DFT results

When MnSiO$_3$ (manganese metasilicate) in R$\bar{3}$, #148 is calculated with r2SCAN+U+rVV10, the largest atomic magnetic moment is 4.11 μ_B, the volume magnetization μ$_{0M}$ is 0.00 T and the energy of the lowest non-ferromagnetic order relative to the ferromagnetic state is -73 meV per magnetic atom. When Fe2SbSe4Br in I4/m is calculated with r2SCAN+rVV10, the mean atomic volume is 25 A^3/atom. We ran r2SCAN on Cr$_3$N$_2$ in I4/mmm, #139 and found that its calculated band gap is 0.0 eV. When CoMnTi in Imma, #74 is calculated with r2SCAN, the largest atomic magnetic moment is 2.98 μ_B, the volume magnetization μ$_{0M}$ is 0.87 T, the abs((N_↑ − N_↓)/(N_↑ + N_↓)) at E$_F$ is 7 % and the energy of the lowest non-ferromagnetic order relative to the ferromagnetic state is 77 meV per magnetic atom. We ran r2SCAN on C$_5$Hf$_4$Y in I4/m, #87 and found that its mean atomic volume is 13 A^3/atom. When orthorhombic perovskite potassium calcium fluoride is calculated with PBE, the magnetic moment is 0.0 μB/atom. We ran PBE on D024 HfPt3 in P63/mmc and found that its magnetic moment is 0.0 μB/atom. We ran r2SCAN on B$_4$Ca$_2$Co$_3$Ru$_3$ in Imm2, #44 and found that its mean atomic volume is 12 A^3/atom. When LaCu2In in Fm-3m (no spin) is calculated with PBE, the mass per unit volume is 7.69 g/cm^3, the cohesive energy of the solid is 3.68 eV/atom and the DOS at the Fermi level is 0.40 per eV per atom. When CsF$_4$Ni in P$\bar{6}$2m, #189 is calculated with r2SCAN+U, the mean atomic volume is 16 A^3/atom. When rhombohedral tungsten disulfide is calculated with HSE06, the calculated smallest direct gap is 2.35 eV. Measurements on WS2 (R3m) find a smallest direct gap of 2.06 eV (3R, 77 K, A exciton transition energy, exciton binding not added). We ran r2SCAN on Ba$_2$MnO$_5$C in No. 26 and found that its ΔH$_f$ is -2.4 eV/atom.